Calculated properties

At the BEEF-vdW on rev-vdW-DF2 geometries level, an ordered monolayer of the alcohol C10H5F17O (R-OH → RO* + ½ H2, R = 1H,1H,2H,2H-perfluorodecyl) on (111) face of bare iridium (packing density 3.14 molecules/nm², 2 per supercell) (remark: not checked against measurements) shows a work function of the uncoated surface of 5.72 eV.

At the optB88-vdW on rev-vdW-DF2 geometries level, an ordered monolayer of the sulfonic acid C10H5F17O3S (R-SO3H → RSO3* + ½ H2, R = 1H,1H,2H,2H-perfluorodecyl) on (111) face of bare gold (packing density 2.75 molecules/nm², 1 per supercell) (remark: not checked against measurements; noisy by about 0.05 eV; without the herringbone reconstruction) shows a work function of the uncoated surface of 5.49 eV.